DFT results

Pb2ZrTiO6 [P4/mmm], started as P4/mmm | PBE | hole mass (harmonic mean over directions): 0.465 m_e | shear modulus (Hill average): 83.48 GPa | Young's modulus (Hill average): 214.0 GPa | elastic constant C11: 275.6 GPa | elastic constant C12: 118.2 GPa; vs expt.: PbZr0.5Ti0.5O3 (alloy): shear modulus = 30 GPa (ceramic, sample possibly porous)
ScInGa2O6 [R3] | PBEsol | bulk modulus: 182 GPa
BiCl3 [P63/m] | r2SCAN | mean electron effective mass: 0.78 m_e
Si2GeN4 [P21/m], -1% uniaxial strain along [100] | GFN1-xTB (tight binding) | theoretical band gap: 3.75 eV